Calculated properties

[r²SCAN+rVV10] AgMgSn2Te4 (space group P2/m), (10-1) surface, ending in Te over AgSn: vacuum work function = 4.74 eV
[DFT-r2SCAN] (0001)-oriented Y3Mg3Ir2Ag surface (space group P-62m, #189), outermost layer Y3Ag, subsurface Mg3Ir2: vacuum work function = 3.19 eV
[DFT-r2SCAN] (10-1)-oriented TaAs2 surface (space group C2/m, #12), outermost layer As, subsurface As and Ta: vacuum work function = 5.01 eV
[DFT-r2SCAN] (10-10)-oriented NbC surface (space group P6_3/mmc, #194), outermost layer 0.5 Nb (out of NbC), subsurface C (out of NbC), Nb (out of NbC), Nb0.5C (out of NbC) and NbC: vacuum work function = 3.56 eV; vs experimental value: NbC (Fm-3m): work function = 3.8 eV
[DFT-r2SCAN] Sc4Rh2Pd (space group R-3m), (10-11) surface, ending in Sc over Rh, Sc and Pd: vacuum work function = 2.99 eV
[DFT-r2SCAN] (011)-oriented Ti3CN2 surface (space group Immm, #71), outermost layer N, subsurface Ti and N: vacuum work function = 4.59 eV
[DFT-r2SCAN] (001)-oriented V5SiB2 surface (space group I4/mcm, #140), outermost layer 2 V, subsurface VB2: vacuum work function = 4.24 eV
[DFT-r2SCAN] (010)-oriented ZrCr2 surface (space group Cmcm, #63), outermost layer Cr, subsurface 2 Zr: vacuum work function = 3.70 eV
[DFT-r2SCAN] (010)-oriented ordered Sr0.75Ca0.25CuO2 surface (space group Pmmm, #47), outermost layer Cu4O4, subsurface Sr3CaO4: vacuum work function = 5.87 eV
[DFT-r2SCAN] (101)-oriented Ca2Mn3CuGe4 surface (space group P-4m2, #115), outermost layer 2 Mn, subsurface 2 Ge: vacuum work function = 4.14 eV
[DFT-r2SCAN] (110)-oriented HoMgSn surface (space group I4/mmm, #139), outermost layer Mg, subsurface HoSn: vacuum work function = 3.63 eV
[DFT-r2SCAN] HfTa5C4 (space group C2/m), (100) surface, ending in Ta2C over HfTaC2: vacuum work function = 4.36 eV
[DFT-r2SCAN] (001)-oriented Eu3Pd4As4 surface (space group Pmmm, #47), outermost layer Eu, subsurface As: vacuum work function = 2.21 eV
[r²SCAN+rVV10] (100)-oriented Tl2PdSe2 surface (space group Pbam, #55), outermost layer Tl, subsurface Se and Pd: vacuum work function = 3.40 eV
[DFT-r2SCAN] (001)-oriented Fe7Sn8 surface (space group P2/m, #10), outermost layer a half layer of Fe, subsurface Sn: vacuum work function = 3.89 eV
[DFT-r2SCAN] (10-10)-oriented GdFe4B surface (space group P6/mmm, #191), outermost layer FeB, subsurface 4 Fe: vacuum work function = 4.42 eV
[DFT-r2SCAN] (111)-oriented MgCu2-type ThRu2 surface, outermost layer Th, subsurface 3 Ru: vacuum work function = 2.28 eV
[DFT-r2SCAN] (110)-oriented La4Os6O19 surface (space group I23, #197), outermost layer O, subsurface LaO3: vacuum work function = 4.60 eV
[DFT-r2SCAN] Sc6IrTe2 (space group P-62m), (0001) surface, ending in Sc3Ir over Sc3Te2: vacuum work function = 3.41 eV
[DFT-r2SCAN] Zn2SnSiAs4 (space group I-4), (101) surface, ending in Zn over As: vacuum work function = 4.95 eV
[DFT-r2SCAN] (001)-oriented Ruddlesden-Popper K3Cu2F7 surface, outermost layer F, subsurface K: vacuum work function = 3.43 eV
[DFT-r2SCAN] CaYAgZn (space group P4mm), (110) surface, ending in CaYAgZn over CaYAgZn: vacuum work function = 3.18 eV
[DFT-r2SCAN] FeN (space group F-43m), (111) surface, ending in Fe over N: vacuum work function = 4.38 eV
[DFT-r2SCAN] YCuAgIn (space group F-43m), (111) surface, ending in half a plane of Cu over Y: vacuum work function = 3.30 eV
[DFT-r2SCAN] LaFeSi2 (space group Cmcm), (100) surface, ending in LaFeSi2 over LaFeSi2: vacuum work function = 3.62 eV
[DFT-r2SCAN] (100)-oriented beta1-Ni3Si surface, outermost layer NiSi, subsurface 2 Ni: vacuum work function = 4.47 eV
[DFT-r2SCAN] (100)-oriented tau-Nb2Co21B6 surface, outermost layer Co5B4, subsurface 4 Co: vacuum work function = 5.10 eV
[DFT-r2SCAN] (100)-oriented SrMg surface (space group Pm-3m, #221), outermost layer Mg, subsurface Sr: vacuum work function = 3.37 eV
[DFT-r2SCAN] half-Heusler TbNiSb (space group F-43m), (111) surface, ending in Sb over Ni: vacuum work function = 5.06 eV
[DFT-r2SCAN] (01-1)-oriented CoNi7Si8 surface (space group P-1, #2), outermost layer Si, subsurface Ni, Ni, Si, Ni, Si, Si and Ni: vacuum work function = 4.89 eV
[DFT-r2SCAN] (101)-oriented ScNiCuSi2 surface (space group I-4m2, #119), outermost layer Sc, subsurface Ni: vacuum work function = 2.86 eV
[DFT-r2SCAN] (211)-oriented Sr6Al7O16 surface (space group I-43d, #220), outermost layer O, subsurface O and Sr: vacuum work function = 2.46 eV